DFT results

Hf3S4Se2 (P3m1) by GW (G0W0 from HSE06) -> calculated band-gap energy 1.79 eV
Ti2Ta2C3 (C2/m) by HSE06 -> calculated band-gap energy 0.00 eV
Te (P3121) by QSGW -> calculated band-gap energy 1.19 eV [lab value: band gap 0.34 eV (hexagonal)]
TiMoSi2 (Pmn21) by PBEsol+DMFT -> calculated band-gap energy 0.00 eV
orthorhombic CsPbBr3 (Pnma) by HSE06 -> calculated band-gap energy 3.75 eV
WSTe (P-3m1), using the HfSTe cell parameters by rVV10 -> calculated band-gap energy 0.00 eV
MgSc2O (R3m) by HSE06 -> calculated band-gap energy 0.00 eV
L10 VPt by HISS -> calculated band-gap energy 0.00 eV